Sr2CaF6 (space group Immm, orthorhombic), +2.4% equibiaxial strain in (001) by DFT-PBEsol => calculated Eg (direct) 6.902 eV
3R-MoSSe (space group R3m, rhombohedral), +2% [11-20] uniaxial strain by vdW-DF2 => volume 22.1 Å³/atom